We ran SCAN on ZrZnAl2 (P4/mmm) and found that its mean density of states in a window of roughly ±0.2 eV centred on EF is 0.243 states/eV per atom. When LuO2 (P-1) (lattice fixed to that of LaO2) is calculated with PBEsol (remark: doubtful: a control may not isolate what it is meant to, or may not be quite as described), the mean density of states in a window of roughly ±0.2 eV centred on EF is 0.477 states/eV per atom. We ran BEEF-vdW on Pt3Zn (P4/mmm) and found that its mean density of states in a window of roughly ±0.2 eV centred on EF is 0.997 states/eV per atom and its average Fermi velocity is 3.893 10⁵ m/s. We ran WC on NiIr4 (R-3m) and found that its mean density of states in a window of roughly ±0.2 eV centred on EF is 1.176 states/eV per atom.